TaSi2 (tantalum disilicide) (P6_222, No. 180), dissolved Sc, rich limits set by the pure elements or spontaneous vacancies, ignoring other compounds
functional: PBEsol on r²SCAN geometries
remark: the same calculation in r2SCAN missed its lab check; this route is in doubt
activation energy for Ta-vacancy-mediated diffusion at equilibrium under Ta-rich conditions, referenced to the most stable site: 8.91 eV
equilibrium activation energy Q for diffusion via Ta vacancies in the Si-rich limit, measured from its lowest-energy site: 7.17 eV

Cl-substituted α-quartz SiO2(0001) (9.7 geminal silanols nm⁻² before, 9.7 nm⁻² OH → Cl), recoil ejection of OSiCl3 from the surface, kick along the outward normal to the group OSiCl3 as a whole, which has 1 O-Si bond to the surface and whose O lies 2.95 Å below the highest atom, 1.44 nm² cell at 0 K
functional: PBEsol on r²SCAN geometries
remark: not checked against measurements
energy cost of removing a neutral OSiCl3 group with both fragment and surface held rigid: 5.64 eV

C (Fd-3m), S on C's site next to S on C's site, charge +1, spin 1/2, about C2h symmetry, nucleus: C with 3 C at 1.51 to 1.55 Å and 1 S at 1.73 Å, 1.73 Å from the atom with the most spin, mean of 4 alike
functional: hybrid DFT (HSE06)
isotropic HFCC for ¹³C: 106 MHz
dipolar ¹³C hyperfine coupling constant T (A∥ = a_iso + 2T): 9.76 MHz
∫(ρ↑ − ρ↓) dV over the atom's Voronoi cell: 0.091 electrons
integrated s spin density inside the atomic PAW sphere: 0.015 electrons
spin-up minus spin-down p occupation in the atom's PAW sphere: 0.049 electrons

H-terminated Ge(110) (one H per surface Ge atom), etch step (*Ge)(*GeH)2GeCl + HCl(g) → (*GeH)2GeCl2 + *GeH (HCl breaking the Ge-Ge back bond), 1.36 nm² cell
functional: transition-state theory on rev-vdW-DF2//r²SCAN+rVV10
remark: r2SCAN+rVV10 missed its lab check on barriers
base-10 logarithm of the reaction rate in s⁻¹ per unoccupied site, starting from the gaseous reactant at 1 Torr and 25 °C: -21.6
base-10 logarithm of the reaction rate in s⁻¹ per unoccupied site, starting from the gaseous reactant at 1 Torr and 250 °C: -10.8
base-10 logarithm of the reaction rate in s⁻¹ per unoccupied site, starting from the gaseous reactant at 1 Torr and 600 °C: -4.9
log10 of the rate constant in s⁻¹ for reaction from the adsorbed state at 25 °C: -16.0
log10 of the rate constant in s⁻¹ for reaction from the adsorbed state at 250 °C: -3.9